Simulation summary

## OH-terminated m-HfO2(-111) (terminal OH: 2.3 nm⁻², bridging OH: 2.3 nm⁻²), N atom (bonded to 2 C and Hf, and to Hf of the surface) of intact adsorbed HfCp(NMe2)3, surface coverage 0.76 nm⁻²
HSE06 ΔSCF on r2SCAN+rVV10 geometries results
remark: not checked against measurements
core-level N 1s binding-energy shift (relative to N bonded to 2 C and Hf in gaseous HfCp(NMe2)3, a mean over 3 such atoms): 0.75 eV